At the GAM level, MgMn3SeTe3 (Amm2) (on the lattice of MgZn3SeTe3) shows a net moment of 1.88 μB/atom. According to rSCAN, wurtzite boron phosphide has a hole mass (harmonic mean over directions) of 0.335 m_e. According to PET-OMat-S (machine-learned potential), orthorhombic Al4Co2Ni3 (Pmmm) has a lowest optical phonon at the zone centre (negative if imaginary) of -108.1 cm⁻¹. At the DFT-r2SCAN level, tetragonal InIrRh6 (P4/mmm) shows a reflectance at 589 nm of 77.16 %, a refractive index at 589 nm of 2.501, a refractive index at 193 nm of 0.952 and an extinction coefficient at 193 nm of 1.930.